First-principles data

When a surface O atom (bonded to 2 Hf, and to Si of the adsorbate; accepting an H bond from O; 0.2 Å below the adsorbate-free surface's top heavy atom) beside intact adsorbed SiF4 on hydroxylated (001) face of monoclinic-phase HfO$_{2}$ bearing 7.6 bridging OH groups per square nanometer (surface concentration Γ = 0.95 nm⁻²) is calculated with r2SCAN+rVV10, the min. O-Hf bond distance is 2.12 Å, the maximum O–Hf bond length is 2.14 Å, the oxygen–silicon bond distance to the adsorbate is 1.69 Å and the H···acceptor distance of the hydrogen bond accepted from O is 1.89 Å.